Computed values

compound  space group  case  theory  remark  result
GeC  P63/mmc  -  DFT (LDA)  -  E$_{f}$ 0.98 eV/atom
rhombohedral Cu$_{2}$TiWO$_{6}$  #146  -  PET-OMAD-S (machine-learned potential)  doubtful  Hill-averaged shear modulus G$_{H}$ 63.50 GPa; isotropic Young's modulus in the Voigt–Reuss–Hill (VRH) scheme 173.8 GPa; elastic constant C$_{11}$ 346.0 GPa; elastic constant C$_{12}$ 195.5 GPa; elastic constant C$_{13}$ 161.9 GPa; elastic constant C$_{33}$ 272.6 GPa
MoTi4V2N7  R3m  on the lattice of ZrTi4V2N7  DFT-r2SCAN  -  electronic DOS in a window of about ±0.4 eV centered on the Fermi energy 0.549 states/eV per atom
monoclinic ordered Sn$_{0.5}$Si$_{0.5}$S$_{2}$  #10  -  PBE0@PBE  -  calculated E$_{gap}$ 2.00 eV
PbZr3O4H6  Fm-3m  at 12 GPa  PET-MAD-S 1.6 (machine-learned potential)  -  atomic volume 10.1 Å^3/atom
tetragonal NiAgSi$_{4}$  #123  -  SevenNet-0 (machine-learned potential)  -  E$_{f}$ 0.02 eV/atom
Na2Ga2Se3Te  P3m1  -  PBEsol+D3(BJ)  -  electronic DOS in a window of about ±0.4 eV centered on the Fermi energy 0.602 states/eV per atom
trigonal AuYO$_{2}$  #156  -  MACE-MPA-0 (machine-learned potential)  doubtful  lowest ω$_{opt}$(Γ) (< 0 if imaginary) -32.64 1/cm
tetragonal TaNb$_{3}$C$_{2}$N$_{2}$  #139  -1.5% biaxial strain in the (001) plane, other dimensions held  DFT-r2SCAN  -  calculated E$_{gap}$ 0.00 eV
Ge3Se2S4  P-1  -  HSE06@PBE  -  calculated smallest valence-to-conduction band gap at the same k-point 1.173 eV
orthorhombic HfSi$_{3}$O$_{8}$  #42  -  DFT-PBEsol  doubtful  m$_{h}$* (harmonic average over directions) 1.861 m0
rhombohedral ordered In$_{0.8}$Ga$_{0.2}$As  #160  at 4 GPa  revPBE  -  atomic volume 27.6 Å^3/atom
monoclinic ordered InSe$_{0.5}$S$_{0.5}$  #8  -  r2SCAN+rVV10  -  calculated smallest valence-to-conduction band gap at the same k-point 0.919 eV
orthorhombic GaAl$_{2}$NAs$_{2}$  #44  -  revTPSS  -  electronic DOS in a window of about ±0.2 eV centered on the Fermi energy 0.025 states/eV per atom
orthorhombic CuGaOSe  #25  at 2 GPa  PBE+D3(BJ)  -  volumetric mass density 6.314 g/cm3; average nearest-neighbor distance ⟨d$_{NN}$⟩ 2.161 Å; ⟨d⟩ from the Cu site to its 8 NNs 2.652 Å
HfMoZrNbO8  P2  -  CHGNet 0.3.0 (machine-learned potential)  -  Hill-averaged shear modulus G$_{H}$ 23.38 GPa; isotropic Young's modulus in the Voigt–Reuss–Hill (VRH) scheme 66.28 GPa; Poisson's ratio ν$_{H}$ in the Hill approximation 0.418; longitudinal wave speed c$_{L}$ in a polycrystal 5.378 km s⁻¹; shear sound speed (polycrystalline) 2.023 km s⁻¹; Θ$_{D}$ (elastic) 282.1 K
ZrSn$_{3}$S$_{8}$  -  two-dimensional structure  DFT-PBE  -  E$_{vac}$ − E$_{CBM}$ 5.84 eV
AgP$_{2}$BiTe$_{6}$  -  two-dimensional structure  PET-OMAD-S (machine-learned potential)  without LO-TO splitting  top zone-centre optical mode 376 1/cm
hexagonal B$_{2}$NP  #187  -  GFN1-xTB (tight binding)  doubtful: it relaxed to a cell whose proportions differ from the given one's by over 8%  atomic volume 11.7 Å^3/atom
InGa3N4  P63mc  +1.12% shear strain between [1-100] and [0001]  DFT-r2SCAN  -  strain energy per atom 0.397 meV/atom; shear component of the stress tensor 0.924 GPa
Cs2RbMnF7  P4/mbm  -  PBE+U  -  magnetic moment per atom 0.27 μB per atom
trigonal AlWN$_{2}$  #164  -  DFT-PBEsol  -  bulk modulus K 328 GPa
orthorhombic Ga$_{2}$PN  #46  C2 order  MACE-MPA-0 (machine-learned potential)  -  energy relative to the ordered P-4m2 structure 8.889 meV/atom
rhombohedral Ba$_{2}$LaTaO$_{6}$  #148  +4.5% biaxial strain in the (0001) plane, other dimensions held  HSE06@PBE  -  calculated E$_{gap}$ 4.89 eV
trigonal MnZnOTe  #156  -1% biaxial strain in the (0001) plane  CHGNet 0.3.0 (machine-learned potential)  doubtful: it relaxed to a cell whose proportions differ from the given one's by over 8%  atomic volume 20.4 Å^3/atom
MnPtSb  P-43m  -  DFT (LDA)  doubtful  electronic DOS in a window of about ±0.4 eV centered on the Fermi energy 0.609 states/eV per atom
tetragonal CaCdF$_{4}$  #123  -  PET-OMAD-S+D3(BJ) (machine-learned potential)  without LO-TO splitting  top zone-centre optical mode 393 1/cm
orthorhombic Al$_{7}$PAs$_{6}$  #44  -0.5% biaxial strain in the (001) plane  DFT-PBE  -  calculated smallest valence-to-conduction band gap at the same k-point 1.449 eV
orthorhombic MnFe$_{2}$CoNi$_{8}$  #25  +2.4% uniaxial strain along [010], other dimensions held  DFT-PBE  -  electronic DOS in a window of about ±0.4 eV centered on the Fermi energy 0.853 states/eV per atom; spin polarization near E$_{F}$ -39.99 %; maximum spin magnetic moment on a single atom 3.334 μB; strain energy per atom 5.306 meV/atom; uniaxial stress (+ tensile, − compressive) 6.211 GPa
delta′-LiAl$_{3}$  #221  -  PBEsol+D3(BJ)  without LO-TO splitting  top zone-centre optical mode 394 1/cm
hexagonal HoB$_{2}$  #191  -1% biaxial strain in the (0001) plane  DFT (LDA)  doubtful  electronic DOS in a window of about ±0.2 eV centered on the Fermi energy 4.314 states/eV per atom; spin polarization near E$_{F}$ -92.75 %
L12 Ni$_{3}$Pt  -  -  DFT (LDA)  -  electronic DOS in a window of about ±0.2 eV centered on the Fermi energy 1.695 states/eV per atom; spin polarization near E$_{F}$ -55.96 %; Hill-averaged shear modulus G$_{H}$ 109.0 GPa; isotropic Young's modulus in the Voigt–Reuss–Hill (VRH) scheme 287.8 GPa; elastic constant C$_{11}$ 349.4 GPa; elastic constant C$_{12}$ 225.3 GPa